Calculated properties

At the r²SCAN ΔSCF on r²SCAN+rVV10 geometries level, an F atom (in ClF, which has no bond to the surface; bonded to Cl; accepting an H bond from O) of reacted ClF3 (split into ClF (with no bond to the surface) and 2 × F (on Hf)) on amorphous HfO2 with 6.7 OH per nm² (coverage 0.84 per nm²) (remark: its lab check passed, but had no case like this; one small patch, and a learned potential made the glass; other products may be lower; less sure, as electrons probably drifted into a level that the hole pulls down) shows a F 1s binding energy (referenced to the vacuum level of the adsorbate-free surface, calibrated to one measured line) of 689.61 eV.
At the ωB97M-V//ωB97X-D3(BJ) level, gaseous CoCl(CO)2⁺ (quartet, cation of: dicarbonylchlorocobalt) shows an E$_{el}$(doublet) − E$_{el}$(quartet) of 0.50 eV.
At the transition-state theory on RPBE//r²SCAN+rVV10 level, the reaction O-H* + ZnMe2 → O-ZnMe* + CH4 (first ligand exchange) on hydroxyl-terminated β-Ga$_{2}$O$_{3}$(010), 5.8 terminal OH and 5.8 bridging OH per nm² (1.37 nm² surface cell) (remark: r2SCAN+rVV10 missed its lab check on barriers) shows a base-10 logarithm of the per-site rate (s⁻¹, per free site) of barrier crossing from the gas at 1 Torr and 100 °C of -6.5, a base-10 logarithm of the per-site rate (s⁻¹, per free site) of barrier crossing from the gas at 1 Torr and 200 °C of -4.8, a base-10 logarithm of the per-site rate (s⁻¹, per free site) of barrier crossing from the gas at 1 Torr and 300 °C of -3.7 and a base-10 logarithm of the per-site rate (s⁻¹, per free site) of barrier crossing from the gas at 1 Torr and 400 °C of -2.9.
At the HSE06 on r²SCAN geometries level, 1/6[11-2](111) slip in ZnSe (F-43m, No. 216) (cut through the narrowly spaced double layer, i.e. the glide set) (remark: not checked against measurements) shows an unstable SFE with out-of-plane relaxation only of 708 mJ/m² and a generalised stacking fault energy at complete slip, with relaxation restricted to the normal direction of 11.9 mJ/m².
At the rev-vdW-DF2 level, the reaction Ir(MeCp)(cod)* + O* → Ir(cyclo[CCH2CH2CHCHCH2CH2CH])(MeCp)* + OH* on Ir(211) (cod: 1,5-cyclooctadiene) shows a d$_{TS}$(C-H), breaking bond of 1.39 Å, a d$_{TS}$(H-O), forming bond of 1.36 Å, an absolute value of the transition-state imaginary frequency, frozen slab of 1471 cm⁻¹, a q$_{Bader}$(ads) at the TS of -0.84 e and a ZPVE correction to the forward barrier height of -0.17 eV.
At the r²SCAN ΔSCF on r²SCAN+rVV10 geometries level, a surface Al atom (bonded to 6 O; 2.8 Å below the surface's top heavy atom) of amorphous Al$_{2}$O$_{3}$ surface at a coverage of 7.2 OH per nm² (remark: one small patch, and a learned potential made the glass; the surface is metastable, as it has a lower form) shows a ΔE$_{B}$(Al 2p3/2) relative to the substrate line of 0.47 eV, an initial-state contribution to the Al 2p3/2 core-level shift relative to the substrate peak of 0.35 eV and a final-state (screening) contribution to the Al 2p3/2 binding energy shift from the substrate line of 0.12 eV.
According to RPBE//r²SCAN+rVV10, 1-octanethiol adsorbed on bare Mo(110) (1.54 nm² cell) (remark: not checked against measurements) has an adsorption energy for molecular (undissociated) adsorption, negative if favourable of -0.38 eV.
According to harmonic transition-state theory on r²SCAN+rVV10//rev-vdW-DF2, the reaction Rh(hfac)* → Rh* + hfac* on Rh(211) (hfac: hexafluoroacetylacetonate) (remark: the same calculation in rev-vdW-DF2 missed its lab check on barriers; the barrier may be too low, as DFT didn't follow the whole path; the saddle is mainly another motion than the bond's breaking; the slab's lower magnetic state isn't used) has a 200 °C forward rate constant, log10(k/s⁻¹) of 5.5, a 300 °C forward rate constant, log10(k/s⁻¹) of 6.9, a 400 °C forward rate constant, log10(k/s⁻¹) of 7.8 and a log10(k$_{rev}$/s⁻¹) at 300 °C, per site at unit coverages of 6.4.
According to RPBE//r²SCAN+rVV10, the reaction LaBr2* + F* + HBr(g) → LaBr3* + HF(g) at a top La atom (originally bonded to 9 F) on LaF$_{3}$(0001) facet (1.33 nm² surface cell) (remark: not checked against measurements) has a reaction energy ΔE for taking up the ligand of 0.15 eV.
At the HSE06 on r²SCAN geometries level, Si3Ge (P-4m2) with B on 12.5% of the Ge sites (1.5×10²¹ cm⁻³) (ordered alloy, periodic array of neutral dopants, at the undoped r2SCAN lattice, no spin-orbit coupling) (remark: not checked against measurements) shows an energy of the conduction valley at 0.33 of the way from Γ to Z relative to the band edge (undoped host) of 0.180 eV and a change on doping in the energy of the conduction valley at 0.33 of the way from Γ to Z relative to the band edge of -0.025 eV.
At the B3LYP-D4/C-PCM with no outer waters level, [Cr(C$_{2}$H$_{7}$NO)(H$_{2}$O)$_{5}$]³⁺ in aqueous solution (octahedral, quartet, ligand bound by 1 alcohol O, protonated at amine N; ligand, in any protonation state: ethanolamine) shows a length of the O–H bond to the most positive H atom of 0.974 Å, a zero-point energy of 600.9 kJ mol⁻¹ and a coordination number of the Cr center of 6.
At the r²SCAN+rVV10 level, the reaction O-H* + Ru(EtCp)2 → O-Ru(EtCp)* + EtCpH (Ru(EtCp)2 = bis(ethylcyclopentadienyl)ruthenium) on methyl-terminated amorphous SiO$_{2}$ with residual OH (2.8 Si-CH$_{3}$ and 1.4 OH per nm²), a model of SiOCH (1.45 nm² supercell) (remark: one patch of a glass that a learned potential made; the slab may have a lower form) shows a length of the Ru-O bond created by the reaction, measured in the product of 1.93 Å.
At the HSE06-D3//r²SCAN+rVV10 level, NH3 adsorbed on Si(111), with one Cl on each top Si atom (coverage 0.87 per nm², intact) (remark: not checked against measurements) shows an adsorption energy (negative if bound) of -0.13 eV.
According to r²SCAN on r²SCAN+rVV10 geometries, one HF molecule in hydrogenated amorphous silicon carbonitride (SiCN:H) with 39% H (modelled as Si36N22C28H54) (at one cell's lowest site, centred 2.23 Å from the nearest atom of the undisturbed glass, closest contact H to N 1.54 Å) (remark: not checked against measurements; the glass is a bond-switching model; for the intact gas, which may also react with the glass) has a solution energy (relative to the free gas, negative if bound) of -0.73 eV.
At the r2SCAN meta-GGA level, Ti solute at the Σ9(221)[1-10] STGB in fcc Cu (one impurity atom per 0.77 nm²) (remark: only its sign was checked against measurements) shows an effect of solute on work of separation, per solute atom, Rice-Wang (positive = cohesion-enhancing, negative = embrittling), ground-state solute site on either fracture surface of -0.04 eV and a change in ideal work of separation per area, solute in its most stable free-surface site on either side of -0.01 J m-2.
According to r²SCAN + T-matrix and Boltzmann transport, F on P's site in zinc-blende InP (F-43m) (neutral, F relaxed off the site, like an interstitial beside a vacancy, 1e20 defects/cm³) (remark: this method missed its lab check; rough, as an atom is too loosely held to be harmonic) has a phonon thermal conductivity at room temperature with mean free paths limited to 20 nm by boundary scattering of 3.11 W/(m·K), a phonon thermal conductivity at room temperature with mean free paths limited to 100 nm by boundary scattering of 5.30 W/(m·K) and a phonon thermal conductivity at room temperature with mean free paths limited to 1000 nm by boundary scattering of 8.12 W/(m·K).
At the ωB97M-V//ωB97X-D3(BJ) level, the reaction IO⁻(g) → O(g) + I⁻(g) (remark: not checked against measurements) shows a ΔE of dissociation at 0 K of 1.56 eV.
At the RPBE ΔSCF on r²SCAN+rVV10 geometries level, a Si atom (in Cl5Si2; bonded to 3 Cl and Si) of reacted Si2Cl6 (split into Cl5Si2 (on Co) and Cl (on Co and Si)) on CoSi$_{2}$(111) without adsorbates, its outer trilayer consisting of one Co plane between two Si planes (adsorption density 0.91 nm⁻²) (remark: its lab check passed, but had no case like this; other products may be lower) shows a Si 2p3/2 core-level binding energy relative to E$_{F}$ (calibrated against one experimental peak) of 101.59 eV and a ΔE$_{B}$(Si 2p3/2) relative to the substrate line of 2.09 eV.
At the DFT (PBEsol) level, yttrium-doped wurtzite AlN (8.33% of cation sites) with dopants filling consecutive basal planes in turn (variable-cell relaxation to zero stress, Al$_{44}$Y$_{4}$N$_{48}$ supercell) (remark: not checked against measurements) shows a lattice constant a of 3.167 Å and a c lattice parameter of 5.056 Å.
At the r²SCAN ΔSCF level, the O$_{i}$–Si$_{Hf}$ center in ordered Hf$_{0.5}$Zr$_{0.5}$O$_{2}$ (Pc, No. 7) (polar orthorhombic phase, Hf and Zr in alternate (001) planes, charge +2, on the O site with 2 Hf at 2.13 to 2.25 Å and 2 Zr at 2.13 to 2.26 Å, atom: O with 1 O at 1.48 Å, 1 Hf at 2.06 Å and 1 Zr at 2.21 Å, part of the defect) (remark: such values missed their lab check) shows an O 1s core-level binding energy shift relative to the average over O sites in the perfect crystal of 2.67 eV, an initial-state O 1s binding-energy shift with respect to the O site average in the pristine crystal of 2.51 eV and a ΔE$_{B}$(O 1s) due to final-state effects (vs. site-averaged O in the pristine host) of 0.16 eV.
At the HSE06 on r²SCAN geometries level, a Ga atom (bonded to 4 O at 1.84 to 1.92 Å) in a-InGaZnO$_{4}$ model prepared by cooling at 270 K/ps (defect-free, melt-quenched sample 5) (remark: such values missed their lab check; a learned potential made the glass) shows a nuclear quadrupole coupling constant C_Q of ⁷¹Ga of 24.4 MHz.
According to r2SCAN meta-GGA, a free-standing [001] nanowire (d = 0.44 nm) of MoSi$_{2}$ (I4/mmm, No. 139) (9 atoms per unit cell, composition Mo$_{3}$Si$_{6}$) (remark: partly reconstructed from the ideal cut; magnetic here, unlike the bulk, perhaps spuriously; another spin state competes) has a highest atom-resolved magnetic moment of 0.70 μB, a min. on-site moment μ$_{min}$ (negative if antiparallel to μ$_{max}$) of -0.03 μB and a net total of the atom-resolved magnetic moments (9-atom cell) of 1.04 μB.
At the transition-state theory on r²SCAN+rVV10 level, the reaction Ru(EtCp)(dmpd) → C14H19Ru* + H* (by C-H scission; Ru(EtCp)(dmpd) = (2,4-dimethylpentadienyl)(ethylcyclopentadienyl)ruthenium) at a full inhibitor layer of butanal (bound by butanal → C4H7O* + ½ H2; 3.8 per nm²), less one molecule per cell, on clean Ru(0001) (cell footprint 1.57 nm², gas pressure set to 10 Pa) (remark: not checked against measurements; assumes that the H is carried off; with estimated vibrations) shows a common logarithm of the net per-site reaction rate in s⁻¹ at 150 °C, competition from other reactions ignored of 2.9, a common logarithm of the net per-site reaction rate in s⁻¹ at 250 °C, competition from other reactions ignored of 2.2 and a common logarithm of the net per-site reaction rate in s⁻¹ at 350 °C, competition from other reactions ignored of 1.7.
According to ωB97M-V//ωB97X-D3(BJ), the precursor complex for the gas-phase SiH$_{2}$Cl$_{2}$ + SiH$_{2}$ → SiH$_{3}$SiHCl$_{2}$ insertion (S = 0) (remark: not checked against measurements) has a ΔH(298 K) relative to separated reactants of -36.9 kJ mol⁻¹.